PBEsol on HSE06 geometries gives a C dangling bond (backed by three C, a C on a Si site of the top layer) with added F (charge 0; 0.2 Å into the 4H-SiC from the interface at the Si face (0001) of 4H-SiC; nearest its centre are C at 0.7 Å, F at 0.7 Å and C at 1.9 Å) in a stack of SiO2 on the polar faces of 4H-SiC (model 4) (remark: atoms' shifts narrowly missed their lab check; one small model of the interface) a defect-induced initial-state ΔE_B(C 1s) for one atom at a distance of 0.7 Å from the defect center of 2.05 eV, a change in C 1s binding energy on introducing the defect (initial-state model, 3-atom average at 1.9 Å from the defect centre) of 0.04 eV, a defect-induced initial-state ΔE_B(Si 2p) for one atom at a distance of 3.0 Å from the defect center of 0.03 eV, a change in Si 2p binding energy on introducing the defect (initial-state model, 5-atom average at 3.1 Å from the defect centre) of 0.04 eV, a change in O 1s binding energy on introducing the defect (initial-state model, 3-atom average at 3.2 Å from the defect centre) of -0.04 eV and a change in Si 2p binding energy on introducing the defect (initial-state model, 3-atom average at 3.5 Å from the defect centre) of 0.07 eV.